Simulation summary

Crystal; Space group; Method; Volume per atom [Å^3/atom]
RuCo; Pm-3m; DFT-PBEsol; 12.0